First-principles data

According to r2SCAN meta-GGA, trigonal Hf2N2S (P-3m1) has a bulk modulus of 178 GPa. At the r2SCAN+rVV10 level, InSiTe3 (P-31m) shows a volume of 31.3 Å³/atom. At the r2SCAN meta-GGA level, the (010) face of orthorhombic rhodium germanide (RhGe) (Pnma) shows a work function of 4.61 eV. According to r2SCAN+DMFT at 600 K with a fixed double counting, paramagnetic, cubic Ti3Zn3C (Fd-3m) has a paramagnet's gap by DMFT of 0.0 eV, a mass enhancement by DMFT of 1.18, an electronic heat capacity coefficient γ by DMFT, per formula unit of 17.2 mJ/(mol K²), an instantaneous local moment by DMFT of 1.609 μB and a lasting local moment by DMFT of 0.16 μB.